formula; space group; system; functional; electron affinity [eV]
LiBa2AgP2; P-6m2; (11-20) surface, 6.7 Å film; HSE06; 2.0
rubidium calcium chloride (11-20); R3c, #161; 3.8 Å thick film; HSE06; 1.9
LiCaGaF6 (11-20); P312, #149; 7.6 Å thick film; r2SCAN+D3(BJ)-ATM+SOC; 2.7
In5P2As3; C2; (100) surface, 9.5 Å film; r2SCAN; 3.7